Computed values

When a neutral gold-on-tin antisite (Au_Sn) (site 1 of 3) in AuSn4Sb3 (Pmn2_1) (32 atoms per supercell) is calculated with r²SCAN, the DOS near E_F (about ±0.4 eV) is 0.201 states/eV per atom. When a neutral selenium-on-tin antisite (Se_Sn) in a sheet of Sn2TeSe6 (27 atoms per supercell) is calculated with r²SCAN+D3(BJ), the valence band maximum below the vacuum level is 5.77 eV. We ran PBEsol on a (0001) slab of Rh2Pd (P-3m1) (13.2 Å thick) and found that its DOS near E_F (about ±0.2 eV) is 1.864 states/eV per atom. We ran PBEsol on a (001) slab of La6ZnGa5 (Immm) (7.9 Å thick) and found that its work function Φ is 3.36 eV. When a lead dopant on an aluminum site (Pb_Al) (site 1 of 3) in Sr2Ag3ZnAl4 (P-4m2) (with 25% lead) is calculated with LDA, the DOS near E_F (about ±0.4 eV) is 0.449 states/eV per atom. We ran PBEsol on Rb2CdF2Cl2 (I4/mmm) and found that its effective mass of electrons is 0.46 m_e. When La2Pt8NiPd (P-6m2) is calculated with PET-OMat-S (machine-learned potential), the average volume per atom is 18.5 A^3/atom. We ran PBEsol on a (100) film of ZrNb2C2 (about 10 Å thick (on the ordered crystal's own axes), with Ge for the outermost C) and found that its DOS near E_F (about ±0.2 eV) is 0.623 states/eV per atom.